- the reaction HCl* → Cl* + H* on Mo(110) precovered with 10.7 O per nm², 1.12 nm² cell: rev-vdW-DF2 (remark: this method missed its lab check on clean surfaces' barriers; the layer rearranges into a lower form than its reference; the layer has a lower arrangement that the search missed; the saddle is mainly another motion than the bond's breaking) transition-state energy relative to the separately adsorbed products 2.01 eV